First-principles data

methylated a-SiO2 (SiOCH model) with 2.8 Si-CH3 and 1.4 OH per nm², AlCl3 adsorbed, 1.45 nm² cell; rev-vdW-DF2//r²SCAN+rVV10 (remark: not checked against measurements; one patch of a glass that a learned potential made; the slab may have a lower form); E_ads of the molecule (negative = bound): -1.24 eV
the reaction CHCH(O)CHC* → CCHCH(C)O* + H* on Ru(0001); r²SCAN+rVV10//rev-vdW-DF2 (remark: not checked against measurements); ΔE of reaction with adsorbates at infinite separation: -0.36 eV
TiAl3 (titanium trialuminide) in I4/mmm, No. 139, vacancy-mediated Hf diffusion, on Al's site, paired with a vacancy of Al; optB86b-vdW on r²SCAN geometries (remark: the same calculation in r2SCAN missed its lab check; an upper bound); diffusion activation energy at constant vacancy concentration: 0.93 eV
dissociation of adsorbed BCl2 into adsorbed BCl and Cl on Co(0001); optB88-vdW//rev-vdW-DF2 (remark: the same calculation in rev-vdW-DF2 missed its lab check; the saddle has no imaginary mode on a rigid slab; the saddle is mainly another motion than the bond's breaking); Ea from the adsorbed reactant: 0.02 eV
reaction MoH2Cp2* → MoHCp2* + H* on Mo/N-terminated β-Mo2N(001); harmonic transition-state theory on RPBE//rev-vdW-DF2 (remark: it probably has a faster way to split); log10 of the forward rate constant in s⁻¹ at 200 °C: 8.3; log10 of the forward rate constant in s⁻¹ at 300 °C: 9.2; log10 of the forward rate constant in s⁻¹ at 400 °C: 9.8; common logarithm of the rate constant of the back reaction in s⁻¹ per site, at 300 °C and unit coverages: 10.9; log10 of the reactive sticking coefficient at 300 °C: 0.0
otherwise bare Si(001)-(2×1) strained −3.0% in plane, reaction BH2* → BH* + H* (decomposition of an adsorbed fragment; the group's H moves to a surface Si atom that is three or more bonds from its site, and its B atom bonds to a surface Si atom that is two bonds from its site) at the two atoms of one dimer (Si-BH2 and Si-H), 2.22 nm² cell; HSE06-D3(BJ)//r²SCAN+rVV10 (remark: r2SCAN+rVV10 missed its lab check on barriers; a state with two lone dangling bonds may have a lower, spin-polarized form; the surface rearranged as it relaxed); Ea: 1.99 eV; reverse reaction barrier: 2.31 eV
amorphous 2:1:3 indium-gallium-zinc oxide, O atom (bonded to 2 In and 1 Ga; 3.78 Å from the defect) at interstitial H (charge +1; as a hydroxyl; nearest metals Zn at 2.5 Å, In at 2.7 Å, In at 2.7 Å, In at 2.7 Å and Zn at 2.9 Å); HSE06 on r²SCAN geometries (remark: such values missed their lab check; a learned potential made the glass; includes a lasting rearrangement of the glass); oxygen-17 quadrupolar coupling C_Q: 4.79 MHz
Ru-site S at the commensurate RuAl(110)/3C-SiC(111) heterointerface, Si-terminated on the SiC side, one solute atom per 1.64 nm², matched at 13:20 surface cells, rotated by 16.1°, SiC strained by 0.8% and -1.3%; GGA-PBEsol (remark: the same calculation in r2SCAN missed its lab check; an idealized interface, with no sites tried inside the SiC; includes a transfer of charge that parted faces wouldn't have); change in ideal work of separation per segregant atom, Rice-Wang thermodynamic model, segregant on the SiC fracture surface (negative if embrittling): -2.51 eV
gas-phase reaction [Cd(OMe)2]2 → 2 Cd(OMe)2; a collision-limit estimate on CCSD(T)//PBE0-D3(BJ) (remark: not checked against measurements); log10(k∞,max/s⁻¹) at 200 °C: 0.9; log10(k∞,max/s⁻¹) at 300 °C: 4.0; log10(k∞,max/s⁻¹) at 400 °C: 6.1
H-covered 4H-SiC(000-1) with bilayer steps, apart from the reacting sites, reaction SiCl3CH3(g) → SiCl2CH3* + Cl* (dissociative adsorption) at two neighbouring atoms of a step's edge (bare Si and bare Si), 2.62 nm² cell; r²SCAN+rVV10 (remark: not checked against measurements; a structure isn't fully relaxed; its electronic state is in doubt); reactant adsorption energy (negative if bound): -0.42 eV; ΔE_rxn from the separated reactants to the product: -2.80 eV
the aqueous oxidation of the Ge-H bond of Ge(GeH3)2(OH)-H (a cluster model of germanium) by HO2⁻, 3 further explicit waters, etchant at 1 mol/L, one-step oxidation; PBE0-D3(BJ)/SMD//B3LYP-D4 (remark: this method missed its lab check); Gibbs free energy of the reactant complex relative to the separated reactants at 25 °C: 8.1 kJ mol⁻¹; free energy of activation relative to isolated reactants at 25 °C for germanium–oxygen and hydrogen–oxygen bond formation with germanium–hydrogen and oxygen–oxygen bond cleavage and transfer of 2 H: 99.6 kJ mol⁻¹; ΔG(separated reactants → product complex) at 25 °C: -359.6 kJ mol⁻¹
substitutional nitrogen impurity (N_O) in amorphous In-Ga-Zn-O of composition In:Ga:Zn = 2:1:2, at an O site originally bonded to Ga at 1.78 Å, Ga at 1.91 Å, In at 2.15 Å; r²SCAN (remark: a learned potential made the glass; not checked against measurements, and a related check on crystals missed; one site in one model); V_O filling energy per ½N2 (charge 0 vacant, -1 occupied, εF at the CBM, negative if energy is released): 1.21 eV; V_O filling energy per ½N2 (charge +2 vacant, -1 occupied, εF at the CBM, negative if energy is released): 2.06 eV